Calculated properties

* NiAl (nickel monoaluminide) (Pm-3m, No. 221), molybdenum substituting for aluminum, chemical-potential range limited by precipitation of the pure elements or by vacancies forming spontaneously, without other compounds as competing phases: PBEsol on r²SCAN geometries (remark: not checked against measurements) heat of solution of bulk molybdenum at the Ni-rich limit 0.96 eV, heat of solution of bulk molybdenum at the Al-rich limit 2.08 eV